Calculated properties

reaction (Cp)* → cyclo[CCHCHCHCH]* + H* on Ir(111) precovered with 3.9 N per nm², 1.03 nm² cell by r²SCAN+rVV10//rev-vdW-DF2 (remark: not checked against measurements) => reaction energy at infinite separation of the adsorbed species 0.60 eV
the reaction CH3OH* → CH2OH* + H* on Ru(0001) precovered with 1.3 hfac per nm², 1.59 nm² cell, hfac: hexafluoroacetylacetonate by r²SCAN+rVV10//rev-vdW-DF2 (remark: not checked against measurements) => reaction energy at infinite separation of the adsorbed species -0.25 eV
reaction Ni(tmeda)* → Ni(CH3N(CH2)CH2CH2N(CH3)CH3)* + H* on Al-terminated NiAl(100), tmeda: tetramethylethylenediamine by r²SCAN+rVV10//rev-vdW-DF2 (remark: this method puts whole depositions too far uphill) => reaction energy at infinite separation of the adsorbed species -0.84 eV
reaction Zr(C2H5)CpCl2* + H* → ZrCpCl2* + C2H6* on Al-terminated D023-ZrAl3(110) by rev-vdW-DF2 (remark: this method puts whole depositions too far uphill; a bond is so stretched that an adsorbate may be little more than its pieces) => reaction energy at infinite separation of the adsorbed species -0.69 eV
Si(100)-(2×1), with one Br on each dimer atom, etch step (*Si)2(*SiBr)SiBr + F(g) → (*Si)2SiBrF + *SiBr• (F• breaking the Si-Si dimer bond), 1.18 nm² cell by RPBE//r²SCAN+rVV10 (remark: not checked against measurements; other bonds change too) => reaction energy relative to the separated reactants -2.55 eV
step AlCl₃* + CuI* → AlCl₃I* + Cu* on θ-CuAl₂(101) terminated by Al/Cu by rev-vdW-DF2 (remark: this method puts whole depositions too far uphill) => reaction energy at infinite separation of the adsorbed species 0.57 eV
α-cristobalite SiO₂(101) at a single-silanol coverage of 4.9 groups/nm², etch step (*NH)SiF3 + HF(g) + H2O(g) → *NH2 + H2O(g) + SiF4(g) (HF breaking the last Si-N back bond, with H2O as the proton's relay), 1.63 nm² cell by r²SCAN+rVV10 (remark: not checked against measurements; the reference surface relaxed to a lower form) => ΔE (separated reactants → separated products) -0.54 eV, ΔE (separated reactants → adsorbed products) -1.37 eV
dissociation of adsorbed H₂ into 2 H adatoms on Rh(211) at a Cp coverage of 2.2 nm⁻², 1.78 nm² cell by r²SCAN+rVV10//rev-vdW-DF2 (remark: not checked against measurements; the layer rearranges into a higher form than its reference, and a lower one may exist; it may split as it lands; the slab's lower magnetic state isn't used) => reaction energy at infinite separation of the adsorbed species -0.88 eV
amorphous MgAl2O4, reaction Al-O + HF → Al-F + H-O of one molecule with one Al-O bond, at one 1.75 Å bond picked for a low product, with the attacked Al bonded to 4 O, and the leaving O to 2 Al and 1 Mg at angles of 96° and 132° to the bond by PBE0-D3(BJ) on r²SCAN+rVV10 geometries (remark: the same calculation in r2SCAN+rVV10 missed its lab check on reaction energies; a learned potential made the glass; other bonds change too; the search is unsure in glasses with a metal; the molecule falls apart with no barrier; the attacked bond doesn't fully break; includes a lasting rearrangement of the glass) => ΔrE relative to the infinitely separated molecule and glass, negative if exoergic -2.06 eV
Pt(111) + 3.7 F nm⁻² (terrace), etch step *PtF5 + *F → PtF6(g) (the Pt is an adatom, and takes F from the terrace), 1.07 nm² cell by rev-vdW-DF2//r²SCAN+rVV10 (remark: not checked against measurements; its electronic state is in doubt; the open-shell product is less sure) => reaction energy including product desorption 2.70 eV, desorption energy of the gas-phase product from its most stable adsorbed configuration found 2.67 eV
adsorbed CC(O)CHC(CF)O → adsorbed CC(O)CHC(C)O + adsorbed F on η2-CuAl(001) with Al/Cu termination, lattice axes labelled so that b < c < a by RPBE//rev-vdW-DF2 (remark: not checked against measurements; the surface itself rearranges) => reaction energy at infinite separation of the adsorbed species -2.11 eV
H₁₂Si₁₀₈ model of a-Si:H with 10% H, reaction Si-H + HCl → Si-Cl + H2 of one molecule with one Si-H bond, at one 1.5 Å bond picked as typical, with the attacked Si bonded to H at 1.50, Si at 2.38, Si at 2.39 and Si at 2.41 Å, and the leaving H to 1 Si by r²SCAN+rVV10 (remark: this method missed its lab check on reaction energies; a learned potential made the glass; some cells of the glass have a lower form) => energy of reaction (referenced to the free gas and pristine glass, with the byproduct desorbed to the gas phase, negative when favorable) -0.25 eV
elementary step Al(C₂H₅)Cl* → Al(C₂H₅)* + Cl* at the Al/Ru-terminated (110) surface of RuAl by rev-vdW-DF2 (remark: this method puts whole depositions too far uphill) => reaction energy at infinite separation of the adsorbed species -0.03 eV
Si0.5Ge0.5(100)-(2×1), with one Cl on each dimer atom, etch step (*Si)2SiCl2 → the surface without it + SiCl2(g) (SiCl2 leaving; once the site has reacted with 1 HCl), at the Si that starts bonded to Cl at 2.06, Cl at 2.07, Si at 2.36 and Si at 2.38 Å, whose 2.36 Å bond breaks, whose 2.38 Å bond breaks, 1.22 nm² cell by rev-vdW-DF2//r²SCAN+rVV10 (remark: r2SCAN+rVV10 missed its lab check on desorption; includes the strain of a crowded layer; one random arrangement of the alloy; other bonds change too) => ΔE_rxn (to separated products) 2.44 eV, desorption energy of the gas-phase product 0.75 eV
*SiH₄ + *Br → *SiH₃ + *HBr on tetragonal MoSi₂(112), Si-terminated, with 6.5 Br/nm² preadsorbed, 1.24 nm² cell by rev-vdW-DF2 (remark: not checked against measurements; the surface itself rearranges; the layer rearranges into a higher form than its reference, and a lower one may exist; the layer has a lower arrangement that the search missed) => reaction energy at infinite separation of the adsorbed species 0.95 eV
surface site with coordination number 5 on α-AlF₃(01-12), ligand transfer F* + SiCl(CH3)3 → Cl* + SiF(CH3)3, which hands Cl to a top Al atom (originally bonded to 5 F), 1.92 nm² cell by rev-vdW-DF2//r²SCAN+rVV10 (remark: not checked against measurements; the ligand ends on another atom) => ΔE from the most strongly bound state found to the isolated products 1.60 eV
InGaZnO₄ in the amorphous state, reaction Ga-O + NH3 → Ga-NH2 + H-O of one molecule with one Ga-O bond, at one 2 Å bond picked for a low transition state, with the attacked Ga bonded to 5 O, and the leaving O to 2 Ga and 2 In at angles of 93°, 100° and 121° to the bond by rev-vdW-DF2 on r²SCAN+rVV10 geometries (remark: the same calculation in r2SCAN+rVV10 missed its lab check on reaction energies; a learned potential made the glass; other bonds change too; the search is unsure in glasses with a metal; the attacked bond doesn't fully break) => ΔrE relative to the infinitely separated molecule and glass, negative if exoergic 0.39 eV
B/P co-doped amorphous silica (3 B and 2 P per 14 Si, Si₂₈B₆P₄O₇₅ supercell), reaction P-O + CH3OH → P-OCH3 + H-O of one molecule with one P-O bond, at one 1.56 Å bond picked for a low transition state, with the attacked P bonded to 4 O, and the leaving O to 1 P and 1 Si at an angle of 147° to the bond by rev-vdW-DF2 on r²SCAN+rVV10 geometries (remark: the same calculation in r2SCAN+rVV10 missed its lab check on reaction energies; the glass is a bond-switching model) => ΔrE relative to the infinitely separated molecule and glass, negative if exoergic -0.58 eV
SiH₂Cl₂* scission to SiH₂Cl* + Cl* on Si-terminated IrSi (011) (axis convention b < a < c) precovered by 5.1 F nm⁻², 1.57 nm² cell by RPBE//rev-vdW-DF2 (remark: not checked against measurements; it may split as it lands) => reaction energy at infinite separation of the adsorbed species 0.25 eV
dissociation of SiH₃N(C(CH₃)(NCH₃))(CH₃)* into SiH₂N(C(CH₃)(NCH₃))(CH₃)* and H* on Co/Si-terminated CoSi₂(110) by optB88-vdW//rev-vdW-DF2 (remark: not checked against measurements) => reaction energy at infinite separation of the adsorbed species -1.30 eV
the reaction AlH(N(CH3)3)* → AlH* + N(CH3)3* on Al-terminated Ni2Al3(10-11) by rev-vdW-DF2 (remark: this method puts whole depositions too far uphill) => reaction energy at infinite separation of the adsorbed species -0.15 eV
reaction cyclo[CH(Si)CHCHCHCH]* → (Cp)* + Si* on Si/Ti-terminated Ti5Si3(0001) by optB88-vdW//rev-vdW-DF2 (remark: not checked against measurements; the program warned about an electronic state) => reaction energy at infinite separation of the adsorbed species -1.22 eV
SiH₃CH₃(ads) → SiH₂CH₃(ads) + H(ads) on acac-precovered (1.9 nm⁻²) Ni/Si-terminated NiSi(111), 1.54 nm² cell, acac: acetylacetonate by RPBE//rev-vdW-DF2 (remark: not checked against measurements) => reaction energy at infinite separation of the adsorbed species -0.86 eV